Calculated properties

Task: estimate the r2SCAN+rVV10 result for tetragonal magnesium zinc tin selenide (MgZnSnSe4) (space group I-4).
Answer: elastic modulus c11 50.9 GPa, elastic modulus c12 29.8 GPa, elastic modulus c13 29.8 GPa, elastic modulus c33 53.6 GPa, elastic modulus c44 28.2 GPa and elastic modulus c66 29.4 GPa

Task: estimate the r2SCAN+U result for orthorhombic KMnPO4·H2O (space group Pmn21).
Answer: band gap pressure coefficient 54.3 meV/GPa, theoretical V(dE_g/dV) -2.71 eV, theoretical change in the smallest direct energy gap per unit volumetric strain -2.76 eV, logarithmic volume derivative of the magnetic moment 0.03 and bulk modulus of elasticity 50.0 GPa

Task: estimate the DFT-r2SCAN result for orthorhombic Hf2IrPd intermetallic (space group Cmcm).
Answer: interband ε2 at 0.5 eV 50, interband ε2 at 0.75 eV 39, interband ε2 at 1 eV 34, interband ε2 at 1.25 eV 32, interband ε2 at 1.5 eV 23 and interband ε2 at 2 eV 18

Q: What does DFT-r2SCAN give for tetragonal cesium potassium calcium hydride (CsKCaH4) (space group I4mm)?
A: The conduction-band density-of-states effective mass is 3.1 m₀, the effective density of states at the conduction band edge at 300 K is 1.4e+20 cm^-3, the ΔE to next CB is 0.90 eV, the mh* is 1.7 m₀, the density-of-states mass md* for holes is 5.3 m₀ and the effective density of states for holes at T = 300 K is 3.1e+20 cm^-3.